* K₂NbTlPo₄ (I4̄2m, No. 121): r²SCAN+rVV10 theoretical density 6.50 g/cm3, ΔE vs. competing phases 26 meV per atom, atomization energy per atom 3.14 eV atom⁻¹
* Re3N (P-6m2): r²SCAN theoretical density 19.46 g/cm3, atomization energy per atom 6.96 eV atom⁻¹, N(EF) 0.418 per eV per atom
* Mg₂IrH₅ (Cmcm, No. 63): r²SCAN+rVV10 theoretical density 5.70 g/cm3, ΔE vs. competing phases -25 meV per atom, atomization energy per atom 3.29 eV atom⁻¹
* LiCr₂F₆ (P3̄1c, No. 163): GGA-PBE theoretical density 3.68 g/cm3, atomization energy per atom 4.45 eV atom⁻¹, N(EF) 0.31 per eV per atom
* CsTiCl₄ (P4/mmm, No. 123): r²SCAN+U+rVV10 theoretical density 2.85 g/cm3, ΔE vs. competing phases 121 meV per atom
* SrIr₃Sn₄ (P4/mmm, No. 123): r²SCAN theoretical density 10.74 g/cm3, atomization energy per atom 4.90 eV atom⁻¹, N(EF) 0.55 per eV per atom
* Fe₂CoPt (P4/mmm, No. 123): r²SCAN+rVV10 theoretical density 12.10 g/cm3, ΔE vs. competing phases 62 meV per atom, atomization energy per atom 5.45 eV atom⁻¹, N(EF) 0.45 per eV per atom
* Li₃AuS₂ (Ibam, No. 72): r²SCAN+rVV10 theoretical density 4.64 g/cm3, ΔE vs. competing phases -4 meV per atom, atomization energy per atom 3.63 eV atom⁻¹